clean W(110) surface, reaction Hf(MeCp)2Me(OMe) → C14H19HfO* + H* (by C-H scission; Hf(MeCp)2Me(OMe) = methoxo(methyl)bis(methylcyclopentadienyl)hafnium) at a full inhibitor layer of aniline (bound by aniline → C6H6N* + ½ H2; 2.0 per nm²), 1.48 nm² supercell by r2SCAN+rVV10 -> Bader partial charge on the reacting W atom in the transition-state structure 0.34 e, Bader partial charge on the reacting C atom in the transition-state structure -0.79 e, Bader partial charge on the reacting H atom in the transition-state structure -0.17 e